First-principles data

According to HSE06-D3(BJ)//r2SCAN+rVV10, the reaction In* + 3 F* + 2 HCl(g) → In vacancy + InFCl2(g) + 2 HF(g) at a top In atom (originally bonded to 3 O and 3 F) on fluorinated bixbyite In2O3(111), with 3.4 F per nm² (1.78 nm² cell) (remark: r2SCAN+rVV10 missed its lab check on which materials etch) has a ΔE_rxn per atom removed (overall reaction) of 4.75 eV.